Computed values

| Crystal | System | Method | Shortest nonbonded P···Zn distance between adsorbate P and surface Zn [Å] | Largest change in phosphorus-hydrogen bond length on adsorption [Å] |
|---|---|---|---|---|
| PH$_3$ adsorbed on hydroxylated wurtzite ZnO(10$\bar{1}$0), with 3.0 terminal OH, 3.0 bridging OH and 3.0 H$_2$O per nm² | 0.75 intact molecules per nm² | r2SCAN+rVV10 | 3.55 | -0.005 |